At the DFT (r2SCAN) level, VIrCuGa (F-43m) shows a volume of 13 Å³ per atom. At the r2SCAN+U level, WSnMnO6 (P-31c) shows a volume of 12 Å³ per atom. According to DFT (r2SCAN), LaMgAu4Al2 (R-3m) has a volume of 20 Å³ per atom. At the r2SCAN+rVV10 level, Cs3Sr2CaBr9 (P-3m1) shows a volume of 39 Å³ per atom.